Calculated properties

| Crystal | Symmetry | Theory | Remark | Result | lab value |
|---|---|---|---|---|---|
| Er2Cs3Sb3 | Cmcm | G0W0 from r²SCAN | 4f levels left out | theoretical direct–fundamental quasiparticle gap difference (G₀W₀, electron–hole interaction neglected) 0.05 eV | - |
| HgNa6O3 | R-3m | r2SCAN meta-GGA | - | mass per unit volume 3.93 g/cm^3; formation energy ΔEcp relative to the most competing phases 56 meV/atom | - |
| SnMnS3 | R3c | r2SCAN meta-GGA | - | E_f -0.67 eV atom⁻¹ | - |
| K2BeSnTe4 | I-42m | r²SCAN+rVV10 | - | magnetic moment 0.00 μ_B/atom | - |
| Sr2ScGaO5 | Ima2 | r2SCAN meta-GGA | - | volume per atom 14.2 Å3/atom | - |
| NaCaBi | P63/mmc | DFT (PBE) | - | E_f -0.68 eV atom⁻¹ | - |
| Na2FeO3 | P1 | r²SCAN+U | - | volume per atom 11.0 Å3/atom | - |
| Na4Fe3O7 | C2 | r²SCAN+U | - | E_f -1.51 eV atom⁻¹ | - |
| Na2GeO3 | Cmc2_1 | HSE06 hybrid DFT | - | theoretical min. direct gap 5.16 eV; mass per unit volume 3.31 g/cm^3; formation energy ΔEcp relative to the most competing phases -62 meV/atom | density = 3.31 g/cm³ (orthorhombic) |
| IrCaAs | Pmc2_1 | r2SCAN meta-GGA | - | E_f -0.86 eV atom⁻¹ | - |
| Rh2CdSe4 | Fd-3m | r²SCAN+rVV10 | - | volume per atom 21.6 Å3/atom | - |
| Cr3FeS6 | R-3 | r2SCAN meta-GGA | - | magnetic moment 0.40 μ_B/atom | - |
| CaMgSn | Pnma | r2SCAN meta-GGA | - | mass per unit volume 3.76 g/cm^3; formation energy ΔEcp relative to the most competing phases -89 meV/atom; E_coh 3.00 eV atom⁻¹; density of states at the Fermi energy 0.04 per eV per atom | - |
| GaMn3 | Pm-3m | r2SCAN meta-GGA | - | shear modulus of elasticity 49 GPa; E 119 GPa | - |
| Ba3EuBr4F4 | P4mm | r2SCAN meta-GGA | - | E_f -3.39 eV atom⁻¹ | - |
| MgV3O6 | P1 | r²SCAN+U | - | mass per unit volume 4.53 g/cm^3 | - |
| Pb3S2I2 | R-3m | rev-vdW-DF2 | - | E_f -0.60 eV atom⁻¹ | - |
| V3Ra2Cs2F12 | R-3 | r²SCAN+U | the magnetic order is undecided | magnetic moment 0.16 μ_B/atom | - |
| HfNa2TeO6 | P2_1/c | HSE06 hybrid DFT | - | theoretical min. direct gap 4.96 eV; mass per unit volume 6.32 g/cm^3; formation energy ΔEcp relative to the most competing phases -24 meV/atom | - |
| NbBiK2O6 | Amm2 | r2SCAN meta-GGA | - | E_f -1.99 eV atom⁻¹ | - |
| CuNi4La | P6/mmm | r2SCAN meta-GGA | - | theoretical Eg 0.00 eV | CuNi4La (Haucke compound, P6/mmm): band gap = 0 eV (a metal, no gap) |
| MgNiZn2 | F-43m | r2SCAN meta-GGA | - | mass per unit volume 6.50 g/cm^3; E_coh 2.44 eV atom⁻¹; density of states at the Fermi energy 0.347 per eV per atom | - |
| NdSbO4 | P21/c | r2SCAN meta-GGA | - | volume per atom 13.3 Å3/atom | - |
| Cu3KS3 | P4/nmm | r2SCAN meta-GGA | - | E_f -0.53 eV atom⁻¹ | - |
| MoNaF6 | C2/m | r²SCAN+U | the magnetic order is undecided | magnetic moment 0.12 μ_B/atom | - |
| VZnCs2F6 | Fm-3m | r²SCAN+U | the magnetic order is undecided | max. atomic moment 2.34 μ_B; magnetisation μ0M 0.23 T; magnetic energy difference ΔE = E_other − EFM (lowest-energy other order) 0.0 meV per magnetic atom | - |
| Zr2CdN2Cl4 | P6_3mc | r²SCAN+rVV10 | - | bulk modulus K 41 GPa | - |
| Mn2Cs2AsN | P4mm | r2SCAN meta-GGA | - | mass per unit volume 4.14 g/cm^3; E_coh 2.98 eV atom⁻¹; density of states at the Fermi energy 0.539 per eV per atom | - |
| Pb4TlCs3 | Cmcm | r2SCAN meta-GGA | - | mass per unit volume 5.87 g/cm^3; formation energy ΔEcp relative to the most competing phases 12 meV/atom; E_coh 2.24 eV atom⁻¹ | - |
| BaTaSe3 | P63/mmc | HSEsol | - | volume per atom 25.6 Å3/atom | - |
| AgP4Br | P-1 | HSE06 hybrid DFT | - | theoretical min. direct gap 1.22 eV | - |
| ZnHfN2 | R-3m | r2SCAN meta-GGA | - | volume per atom 11.6 Å3/atom | - |